Calculations on Cr$_4$N [Cmmm, orthorhombic] (at 2.5 GPa) with GGA-PBEsol yield a lowest optical phonon at the zone centre (negative if imaginary) of 62.45 cm⁻¹.
Calculations on Ba$_3$SrN$_4$Cl$_2$ [P1, triclinic] with GGA-PBEsol yield a lowest optical phonon at the zone centre (negative if imaginary) of 68.71 cm⁻¹.
With GGA-PBEsol, we obtain for YNi$_4$Si [Cmmm, orthorhombic] a lowest optical phonon at the zone centre (negative if imaginary) of 112.2 cm⁻¹.
With MACE-MPA-0 (machine-learned potential), we obtain for Ag$_2$GaSn [P4/mmm, tetragonal] a lowest optical phonon at the zone centre (negative if imaginary) of 43.54 cm⁻¹.
Calculations on stannite Cu$_2$CdSnS$_4$ [I$\bar{4}$2m, tetragonal] (+2.4% uniaxial strain along [100]) with PET-MAD-S 1.6 (machine-learned potential) yield a lowest optical phonon at the zone centre (negative if imaginary) of 58.85 cm⁻¹.
Calculations on InGa$_2$AlP$_4$ [P$\bar{4}$2m, tetragonal] with GGA-PBEsol yield a lowest optical phonon at the zone centre (negative if imaginary) of 78.23 cm⁻¹.
With PET-MAD-S 1.6 (machine-learned potential), we obtain for LiCdIrH$_6$ [F$\bar{4}$3m, cubic] a lowest optical phonon at the zone centre (negative if imaginary) of 92.88 cm⁻¹.
Calculations on V2Mn3 [I4/mmm] with r²SCAN (remark: doubtful: a missing or small moment may come from starting with too little spin, or none) yield a lowest optical phonon at the zone centre (negative if imaginary) of 119.0 cm⁻¹.
With HSE, we obtain for ScTaO$_4$ [C2/c, monoclinic] (-1.2% biaxial strain in the (001) plane) a lowest optical phonon at the zone centre (negative if imaginary) of 116.8 cm⁻¹.
Calculations on delafossite PdCoO2 [R-3m] (+1.5% uniaxial strain along [1-100], other dimensions held) with GGA-PBEsol yield a lowest optical phonon at the zone centre (negative if imaginary) of 160.3 cm⁻¹.
Calculations on MgCd$_2$S$_3$ [P$\bar{3}$m1, trigonal] (+1.5% biaxial strain in the (0001) plane) with r²SCAN yield a lowest optical phonon at the zone centre (negative if imaginary) of 76.04 cm⁻¹, a mean electronic relative permittivity of 6.674 and a long-wavelength refractive index (mean over directions) of 2.583.
Calculations on TiGeO$_4$ [I$\bar{4}$m2, tetragonal] (-2% biaxial strain in the (001) plane) with GGA-PBEsol yield a lowest optical phonon at the zone centre (negative if imaginary) of 192.1 cm⁻¹, a mean lattice thermal conductivity at 300 K of 17.22 W/(m K), a lattice thermal conductivity across the c axis at 300 K of 20.16 W/(m K), a lattice thermal conductivity along the c axis at 300 K of 11.34 W/(m K) and a mean lattice thermal conductivity at 300 K with a single isotope of each element of 17.46 W/(m K).
Calculations on Ca$_2$NiCu [Amm2, orthorhombic] with GGA-PBEsol yield a lowest optical phonon at the zone centre (negative if imaginary) of 127.0 cm⁻¹, an electron-phonon coupling constant λ of 0.132 and an electrons' mean free path at 300 K of 18.54 nm.
Calculations on monoclinic HfMo$_2$O$_8$ [C2/c, monoclinic] (+3% uniaxial strain along [100], other dimensions held) with GGA-PBEsol yield a lowest optical phonon at the zone centre (negative if imaginary) of 66.38 cm⁻¹.
With SevenNet-0 (machine-learned potential), we obtain for Pb$_3$SnS$_4$ [R$\bar{3}$m, rhombohedral] (+1.2% biaxial strain in the (0001) plane) a lowest optical phonon at the zone centre (negative if imaginary) of -67.55 cm⁻¹.
Calculations on BaSr$_3$Hf$_4$O$_{12}$ [P4/mmm, tetragonal] with r²SCAN yield a lowest optical phonon at the zone centre (negative if imaginary) of 16.73 cm⁻¹, a mean electronic relative permittivity of 4.133, a long-wavelength refractive index (mean over directions) of 2.033 and a birefringence (extraordinary less ordinary index) of 0.000.
With r²SCAN, we obtain for MgZnSeS [P1] (-1.2% biaxial strain in the (001) plane) a lowest optical phonon at the zone centre (negative if imaginary) of 58.57 cm⁻¹, a mean electronic relative permittivity of 5.175 and a long-wavelength refractive index (mean over directions) of 2.275.
Calculations on VCrC [P3m1, trigonal] with MACE-MPA-0 (machine-learned potential) yield a lowest optical phonon at the zone centre (negative if imaginary) of 238.2 cm⁻¹.
Calculations on BaCoCuP$_2$ [I$\bar{4}$m2, tetragonal] with GGA-PBEsol yield a lowest optical phonon at the zone centre (negative if imaginary) of 95.06 cm⁻¹.
Calculations on KB$_3$S$_5$ [P1, triclinic] with r2SCAN+D3(BJ) yield a lowest optical phonon at the zone centre (negative if imaginary) of 76.58 cm⁻¹, a mean electronic relative permittivity of 4.176 and a long-wavelength refractive index (mean over directions) of 2.043.
With HSE, we obtain for Mo$_3$Cr [Immm, orthorhombic] (+2% biaxial strain in the (001) plane) a lowest optical phonon at the zone centre (negative if imaginary) of 145.1 cm⁻¹.
Calculations on AgCu2PS4 [Pmn21] (+0.8% uniaxial strain along [010]) with GGA-PBEsol yield a lowest optical phonon at the zone centre (negative if imaginary) of 41.93 cm⁻¹.
With PET-OMat-S (machine-learned potential), we obtain for Ba$_2$CrSbO$_6$ [Fm$\bar{3}$m, cubic] a lowest optical phonon at the zone centre (negative if imaginary) of 123.4 cm⁻¹.
Calculations on Sn$_2$PtS$_3$Se$_3$ [P3m1, trigonal] (at 2 GPa) with rVV10 yield a lowest optical phonon at the zone centre (negative if imaginary) of 28.62 cm⁻¹.
Calculations on TiNBr [R$\bar{3}$m, rhombohedral] (-2% uniaxial strain along [11-20]) with r2SCAN+D3(BJ) yield a lowest optical phonon at the zone centre (negative if imaginary) of 82.83 cm⁻¹.
Calculations on BaSrCa2Sb2O [I4mm] (-3.6% biaxial strain in the (001) plane) with GGA-PBEsol yield a lowest optical phonon at the zone centre (negative if imaginary) of 63.09 cm⁻¹.
With N12, we obtain for CdHg$_4$Se$_5$ [I$\bar{4}$, tetragonal] a lowest optical phonon at the zone centre (negative if imaginary) of 25.50 cm⁻¹.
With GGA-PBEsol, we obtain for BaLaNi$_2$As$_2$ [P$\bar{3}$m1, trigonal] a lowest optical phonon at the zone centre (negative if imaginary) of 72.81 cm⁻¹, a resistivity from phonons at 300 K (in the basal plane) of 16.37 μΩ cm, a resistivity from phonons at 300 K (along c) of 347.7 μΩ cm, an electron-phonon coupling constant λ of 0.224 and an electrons' mean free path at 300 K of 10.67 nm.
With GGA-PBEsol, we obtain for Hg2Cu3S3Te2 [R3m] a lowest optical phonon at the zone centre (negative if imaginary) of 17.92 cm⁻¹.
With CHGNet 0.3.0 (machine-learned potential), we obtain for Mg$_2$ScSn [P4/mmm, tetragonal] (+2.4% biaxial strain in the (001) plane) a lowest optical phonon at the zone centre (negative if imaginary) of 61.75 cm⁻¹.
Calculations on MgTiRuIr [F$\bar{4}$3m, cubic] (+2% biaxial strain in the (111) plane, other dimensions held) with PET-MAD-S 1.6 (machine-learned potential) yield a lowest optical phonon at the zone centre (negative if imaginary) of 157.2 cm⁻¹.
Calculations on InPS$_2$Se$_2$ [P1, triclinic] with r²SCAN yield a lowest optical phonon at the zone centre (negative if imaginary) of 62.48 cm⁻¹, a mean electronic relative permittivity of 5.708 and a long-wavelength refractive index (mean over directions) of 2.389.